DFT results

rev-vdW-DF2 gives the reaction Ir(EtCp)(cod)* → Ir(cyclo[CCH2CH2CHCHCH2CH2CH])(EtCp)* + H* on Ir(211) precovered with 5.5 H per nm² (1.82 nm² cell, cod: 1,5-cyclooctadiene) (remark: this method missed its lab check on clean surfaces' barriers; the barrier may be far too high, as the path may not begin at the reactant's lowest pose; the clean surface was searched harder than the layer) a coverage-induced shift of the transition-state energy from its clean-surface value, both relative to the gas phase of 1.80 eV.

r2SCAN+rVV10//rev-vdW-DF2 gives Ru(cyclo[CH2CHCHCHCHCH])(PhEt) adsorbed on Ru(10-11) (PhEt: ethylbenzene) (remark: the same calculation in rev-vdW-DF2 missed its lab check; an adsorbate's ring lies on the surface, and has nearly left its metal) a formation energy E_f with respect to solid ruthenium and gaseous CH4 and H2 of 11.09 eV.